formula	symmetry	system	method	remark	result
VCu	P4/mmm	-	optB86b-vdW	-	mean Fermi velocity ⟨vF⟩ 3.972 10⁵ m/s
Ca₂AgZn	P4/mmm	-	HSEsol	doubtful	mean Fermi velocity ⟨vF⟩ 6.535 10⁵ m/s
Hf2PdIr	Fm-3m	on the lattice of Hf2MnIr	WC	doubtful	mean Fermi velocity ⟨vF⟩ 5.460 10⁵ m/s
RuAl₃	P-3m1	-	vdW-DF-cx	doubtful	mean Fermi velocity ⟨vF⟩ 5.541 10⁵ m/s
Sr2CaAu	P4mm	-	DFT (PBEsol)	doubtful	mean Fermi velocity ⟨vF⟩ 3.463 10⁵ m/s
BaRuAs₂	R-3m	-	r2SCAN+SOC	doubtful	mean Fermi velocity ⟨vF⟩ 3.103 10⁵ m/s
Ti₂MoNi	P4/mmm	-	rev-vdW-DF2	doubtful	mean Fermi velocity ⟨vF⟩ 2.765 10⁵ m/s
BaSrPdZn	R3m	-	HSEsol	doubtful	mean Fermi velocity ⟨vF⟩ 3.918 10⁵ m/s
MoGeO2	C2/m	-	TPSS	-	mean Fermi velocity ⟨vF⟩ 6.232 10⁵ m/s
La2Cu	P-3m1	-	SCAN	doubtful	mean Fermi velocity ⟨vF⟩ 3.183 10⁵ m/s
NiAs-type ScTe	-	-	HSE06 hybrid DFT	doubtful	mean Fermi velocity ⟨vF⟩ 4.691 10⁵ m/s
SnCoGe	F-43m	-	r2SCAN+rVV10	doubtful	mean Fermi velocity ⟨vF⟩ 6.039 10⁵ m/s
Rh₂CuV	Fm-3m	-	r2SCAN-L	-	mean Fermi velocity ⟨vF⟩ 2.587 10⁵ m/s
NiAs-type TiSe	-	-2% biaxial strain in the (11-20) plane	DFT (PBEsol)	doubtful	mean Fermi velocity ⟨vF⟩ 2.483 10⁵ m/s
CV₂	P-3m1	+3% uniaxial strain along [0001]	SCAN	doubtful	mean Fermi velocity ⟨vF⟩ 2.258 10⁵ m/s
MgScPtRh	F-43m	-	DFT (PBEsol)	-	mean Fermi velocity ⟨vF⟩ 4.144 10⁵ m/s; Voigt–Reuss–Hill shear modulus 40.07 GPa; Young's modulus E in the Hill approximation 110.1 GPa; C11 164.9 GPa; C12 135.0 GPa; C44 75.53 GPa
BaSrPdMg	R3m	-	r2SCAN+SOC	doubtful	mean Fermi velocity ⟨vF⟩ 3.148 10⁵ m/s
ZrSe	P4/nmm	-	optB88-vdW	doubtful	mean Fermi velocity ⟨vF⟩ 2.568 10⁵ m/s
Cd₂Zn	C2/m	-	mTASK	doubtful	mean Fermi velocity ⟨vF⟩ 15.02 10⁵ m/s
Ag₂AuIn	F-43m	-	r2SCAN meta-GGA	doubtful	mean Fermi velocity ⟨vF⟩ 13.66 10⁵ m/s
AgMg₂Ga	R3m	-	DFT (PBEsol)	-	mean Fermi velocity ⟨vF⟩ 8.517 10⁵ m/s; Voigt–Reuss–Hill shear modulus 24.07 GPa; Young's modulus E in the Hill approximation 63.43 GPa; C11 80.53 GPa; C12 48.25 GPa; C13 34.45 GPa
Ti₂Rh	I4/mmm	-3.6% biaxial strain in the (001) plane	GW (G0W0 from PBEsol)	-	mean Fermi velocity ⟨vF⟩ 4.706 10⁵ m/s
Au	R-3m	-	optPBE-vdW	doubtful	mean Fermi velocity ⟨vF⟩ 12.54 10⁵ m/s
MoNi₂Al	P4/mmm	-	DFT (PBEsol)	doubtful	mean Fermi velocity ⟨vF⟩ 3.395 10⁵ m/s